Calculated properties

Formula, Space group, Method, Result
tetragonal LaNbGe, #139, r2SCAN meta-GGA, nearest neighbours (Nb–Ge) 2.79 Å; nearest neighbours (La–Ge) 3.08 Å
tetragonal Sr2MgIr4Sb3, #115, r2SCAN meta-GGA, nearest neighbours (Ir–Sb) 2.60 Å; nearest neighbours (Mg–Ir) 2.65 Å; nearest neighbours (Sr–Ir) 3.35 Å
hexagonal CaPd3Cu2, #191, r2SCAN meta-GGA, nearest neighbours (Pd–Cu) 2.56 Å; nearest neighbours (Ca–Cu) 3.09 Å
monoclinic K3Ac(PO4)2, #11, r2SCAN meta-GGA, nearest neighbours (P–O) 1.52 Å; nearest neighbours (Ac–O) 2.48 Å; nearest neighbours (K–O) 2.68 Å
triclinic Ag4Au2In3, #2, r2SCAN meta-GGA, nearest neighbours (Au–In) 2.90 Å; nearest neighbours (Ag–Ag) 2.91 Å; nearest neighbours (Ag–Au) 2.92 Å
triclinic Ag2AuSn2, #2, r2SCAN meta-GGA, nearest neighbours (Ag–Sn) 2.85 Å; nearest neighbours (Au–Sn) 2.85 Å
tetragonal PbSnGeBr6, #102, r2SCAN+rVV10, nearest neighbours (Ge–Br) 2.79 Å; nearest neighbours (Sn–Br) 2.95 Å; nearest neighbours (Pb–Br) 3.00 Å
rhombohedral Ni3MnSe6, #146, r2SCAN meta-GGA, nearest neighbours (Ni–Se) 2.42 Å; nearest neighbours (Mn–Se) 2.50 Å
La8CoIn3, P63mc, r2SCAN meta-GGA, nearest neighbours (La–Co) 2.84 Å; nearest neighbours (La–In) 3.27 Å
CsBaTmCl6, P-31c, r2SCAN+rVV10, nearest neighbours (Tm–Cl) 2.60 Å; nearest neighbours (Ba–Cl) 3.06 Å; nearest neighbours (Cs–Cl) 3.41 Å
tetragonal YZn11, #141, r2SCAN meta-GGA, nearest neighbours (Zn–Zn) 2.54 Å; nearest neighbours (Y–Zn) 3.21 Å
monoclinic KGe2Se4, #8, r2SCAN+rVV10, nearest neighbours (Ge–Se) 2.29 Å; nearest neighbours (K–Se) 3.21 Å
orthorhombic TmBr2F, #71, r2SCAN+rVV10, nearest neighbours (Tm–F) 2.11 Å; nearest neighbours (Tm–Br) 2.76 Å
Pd3CuAl, Cmcm, r2SCAN meta-GGA, nearest neighbours (Pd–Al) 2.54 Å; nearest neighbours (Pd–Cu) 2.55 Å
Nb5Rh4Zn, P4/mmm, r2SCAN meta-GGA, nearest neighbours (Nb–Rh) 2.78 Å; nearest neighbours (Nb–Zn) 2.82 Å
monoclinic SrAu6In2Al2, #12, r2SCAN meta-GGA, nearest neighbours (Au–Al) 2.51 Å; nearest neighbours (Au–In) 2.88 Å; nearest neighbours (Sr–Au) 3.34 Å
monoclinic BaFe2Se3, #6, r2SCAN+rVV10, nearest neighbours (Fe–Se) 2.39 Å; nearest neighbours (Ba–Se) 3.39 Å
orthorhombic FeCuZn, #57, r2SCAN meta-GGA, nearest neighbours (Fe–Fe) 2.48 Å; nearest neighbours (Cu–Zn) 2.50 Å
(ClF2)(BF4), P21/c, r2SCAN+rVV10, nearest neighbours (B–F) 1.37 Å; nearest neighbours (Cl–F) 1.59 Å
cubic IrSnBi, #216, r2SCAN meta-GGA, nearest neighbours (Ir–Bi) 2.83 Å; nearest neighbours (Ir–Sn) 2.83 Å
orthorhombic Ba2FeTe3, #62, r2SCAN+rVV10, nearest neighbours (Fe–Te) 2.64 Å; nearest neighbours (Ba–Te) 3.43 Å
orthorhombic PuTeO5, #57, r2SCAN+rVV10, nearest neighbours (Pu–O) 1.75 Å; nearest neighbours (Te–O) 1.90 Å
Fe, Cmcm, r2SCAN meta-GGA, nearest neighbours (Fe–Fe) 2.41 Å
Ag2Nb3TeS6, Amm2, r2SCAN meta-GGA, nearest neighbours (Nb–S) 2.46 Å; nearest neighbours (Ag–S) 2.56 Å; nearest neighbours (Te–S) 2.62 Å